When the NbMo₂Al₈ (100) surface in C2/m (13.6 Å thick film) is calculated with MVS, the work function Φ is 3.8 eV. We ran HSE06 on the (110) surface of RuCoGa2 in Fm-3m (6.2 Å film) and found that its work function Φ is 4.7 eV. We ran r2SCAN on the U₂N₃ (0001) surface in P3̄m1 (11.3 Å thick film) and found that its work function Φ is 4.1 eV. We ran r2SCAN on the YIrZn (100) surface in Cmcm (6.2 Å thick film) and found that its work function Φ is 3.6 eV. When the Ca₄Ag₂ZnGa (112̄0) surface in R3̄m (10.3 Å thick film) is calculated with GAM, the work function Φ is 2.9 eV. When the CaPtZn₃ (110) surface in Cmcm (10.3 Å thick film) is calculated with r2SCAN, the work function Φ is 4.0 eV. When the (010) surface of BaAg2VS4 in I222 (10.5 Å film) is calculated with EV93, the work function Φ is 4.4 eV. When the YTi₂Rh₂ (100) surface in I4/mmm (8.4 Å thick film) is calculated with optB86b-vdW, the work function Φ is 3.9 eV. When a (100) slab of Ca₂AlF₈ (thickness ≈ 13 Å, indices referred to the ordered cell) is calculated with r2SCAN, the work function Φ is 7.8 eV. When the BaCaCu₂Si₂ (112̄0) surface in P3̄m1 (8.2 Å thick film) is calculated with vdW-DF3-opt1, the work function Φ is 3.5 eV. We ran vdW-DF2 on a (110) slab of CaP₃ (≈11 Å thick, P → Sb substitution at the outermost P sites) and found that its work function Φ is 4.3 eV. We ran r2SCAN on the Ba₄GaO (100) surface in Pmn2₁ (10.6 Å thick film) and found that its work function Φ is 1.9 eV. When the (110) surface of Sr3In4Ge2 in C2/m (4.3 Å film) is calculated with r2SCAN, the work function Φ is 3.0 eV. We ran vdW-DF-cx on an ultrathin sheet of BaPbI in R3̄m (1 monolayer) (remark: doubtful) and found that its work function Φ is 4.7 eV. We ran r2SCAN on the (010) surface of Ti13Ni2 in P-1 (12.8 Å film) and found that its work function Φ is 3.4 eV. We ran HSE03 on the TaAl (101) surface in I4₁/amd (10.7 Å thick film) and found that its work function Φ is 4.3 eV. When the SrCu₃Si₂ (101̄0) surface in P6₃/mmc (3.5 Å thick film) is calculated with HSE06 (remark: doubtful), the work function Φ is 3.5 eV. We ran r2SCAN on the Zr₄TaC₄ (100) surface in I4/m (3.6 Å thick film) and found that its work function Φ is 3.2 eV. When the CaNi₄Si₆ (001) surface in I4̄2m (12.6 Å thick film) is calculated with r2SCAN, the work function Φ is 4.3 eV. When the Fe₂Ir (001) surface in Cmcm (8.0 Å thick film) is calculated with PBEsol (remark: not the ground state; doubtful), the work function Φ is 5.1 eV. We ran r2SCAN on the V₅Al₃ (100) surface in I4/mmm (9.1 Å thick film) and found that its work function Φ is 4.5 eV. We ran r2SCAN on the YPdBi₂ (101) surface in P4/nmm (8.2 Å thick film) and found that its work function Φ is 4.2 eV. When the (101) surface of MoCuAl4 in P4/mmm (6.7 Å film) is calculated with HSE06 (remark: doubtful: the cells may differ in a second way, such as a distortion that only some of them made, so their differences needn't come from the stated change), the work function Φ is 4.3 eV. When the Co₂ZnSn₄ (101̄1) surface in R3̄m (7.2 Å thick film) is calculated with PBEsol, the work function Φ is 4.4 eV.